| formula | space group | case | functional | strain energy [meV/atom] | mean in-plane stress (negative in compression) [GPa] |
|---|---|---|---|---|---|
| SnCuYSe₂S | Cc | +2.4% isotropic strain within the (100) plane | DFT (PBEsol) | 7.446 | 2.124 |